Calculated properties

Formula & System & Functional & Remark & Total energy difference with respect to the wurtzite phase [meV per formula unit] \\
\hline
Sb-substituted AlN in the layered hexagonal phase, kept flat, with Sb at 8.33% cation-site occupancy & zero pressure, one Al44Sb4N48 SQS & DFT (PBEsol) & not checked against measurements & 258.7 \\
h-BN-like Zn0.67Mg0.33O with 4.17% Si and 4.17% compensating vacancies on the cation sublattice, constrained to be planar & zero pressure, one Zn28Mg16Si2O48 SQS & DFT (PBEsol) & not checked against measurements & 36.5 \\
(Si, C)-codoped rock-salt Al0.67Sc0.33N with 4.17% of the cations replaced by Si and 4.17% of the anions by C & zero pressure, one Al30Sc16Si2C2N46 SQS & DFT (PBEsol) & the same calculation in r2SCAN+rVV10 missed its lab check & 74.0 \\
zinc blende Al0.75Sc0.25N with Ca on 2.08% of the cation sites and Si on 2.08% of the cation sites & stress-free, one quasi-random Al34Sc12SiCaN48 cell & r2SCAN meta-GGA & not checked against measurements & 108.0 \\
rock salt GaN with Sr on 4.17% of the cation sites and Si on 4.17% of the cation sites & stress-free, one quasi-random Ga44Sr2Si2N48 cell & r²SCAN+rVV10 & this method missed its lab check & 847.8 \\
(Be, Zr) co-doped layered hexagonal AlN with 16.7% Be and 16.7% Zr on the cation sites, layers held flat & zero pressure, one Al32Be8Zr8N48 SQS & HSE06 on r²SCAN+rVV10 geometries & not checked against measurements & 163.0 \\
layered hexagonal (held flat) GaN with Li on 12.5% of the cation sites and Si on 25% of the cation sites & stress-free, one quasi-random Ga30Si12Li6N48 cell & HSE06 on r²SCAN+rVV10 geometries & not checked against measurements & 410.4 \\
zinc blende AlN co-doped with 12.5% Mg and 12.5% Ge on the cation sites & zero pressure, one Al36Mg6Ge6N48 SQS & r2SCAN meta-GGA & not checked against measurements & 12.2 \\
rock salt Zn0.67Mg0.33O with Se on 4.17% of the anion sites & zero pressure, one Zn32Mg16O46Se2 SQS & r2SCAN meta-GGA & the same calculation in r2SCAN+rVV10 missed its lab check & 131.3 \\
(Zn, Ge) co-doped layered hexagonal AlN with 4.17% Zn and 4.17% Ge on the cation sites, layers held flat & zero pressure, one Al44Zn2Ge2N48 SQS & r²SCAN+rVV10 & not checked against measurements & 252.6 \\
zinc blende AlN co-doped with 2.08% Li and 4.17% Hf on the cation sites & zero pressure, one Al45Hf2LiN48 SQS & r²SCAN+rVV10 & not checked against measurements & 62.1 \\
zinc blende GaN with Li on 4.17% of the cation sites and Hf on 8.33% of the cation sites & stress-free, one quasi-random Ga42Hf4Li2N48 cell & HSE06 on r²SCAN+rVV10 geometries & not checked against measurements & 55.7 \\
rock salt Al0.67Sc0.33N with Ca on 8.33% of the cation sites and Hf on 8.33% of the cation sites & stress-free, one quasi-random Al24Sc16Hf4Ca4N48 cell & r2SCAN meta-GGA & the same calculation in r2SCAN+rVV10 missed its lab check & 90.3 \\
planar-constrained layered-hexagonal Zn0.67Mg0.33O:S (S on 8.33% of anion sites) & zero pressure, one Zn32Mg16O44S4 SQS & r²SCAN+rVV10 & not checked against measurements & 95.3 \\
NaCl-type AlN with 25% Mg and 25% Hf substitution on the cation sublattice & zero pressure, one Al24Mg12Hf12N48 SQS & DFT-LDA & the same calculation in r2SCAN+rVV10 missed its lab check & -174.6 \\
NaCl-type GaN with 37.5% Mg and 12.5% W substitution on the cation sublattice & zero pressure, one Ga24Mg18W6N48 SQS & r2SCAN meta-GGA & the same calculation in r2SCAN+rVV10 missed its lab check & 221.3 \\
P-substituted zinc blende AlN (8.33% of anion sites) & Al48P4N44 supercell, cell shape and volume relaxed to zero stress & DFT (PBEsol) & not checked against measurements & 42.2 \\
rock salt ZnO with Mn on 33.3% of the cation sites & stress-free, one quasi-random Zn32Mn16O48 cell & DFT (PBEsol) & the same calculation in r2SCAN+rVV10 missed its lab check; an electronic state is unsure; a structure has almost no gap, so the k-mesh may be too coarse & 160.3 \\
rock salt Zn0.67Mg0.33O with Se on 8.33% of the anion sites & zero pressure, one Zn32Mg16O44Se4 SQS & DFT-LDA & the same calculation in r2SCAN+rVV10 missed its lab check & 157.1 \\
zb-ZnO:Sn with Sn on 2.08% of cation sites and compensating cation vacancies on 2.08% & zero pressure, one Zn46SnO48 SQS & r²SCAN+rVV10 & not checked against measurements & 27.1 \\
(Li, Al) co-doped layered hexagonal ZnO with 4.17% Li and 4.17% Al on the cation sites, layers held flat & zero pressure, one Zn44Li2Al2O48 SQS & r2SCAN meta-GGA & not checked against measurements & 107.3 \\
zb-Zn0.67Mg0.33O:Al with Al on 4.17% of cation sites and compensating cation vacancies on 2.08% & zero pressure, one Zn29Mg16Al2O48 SQS & DFT (PBEsol) & not checked against measurements & 31.2 \\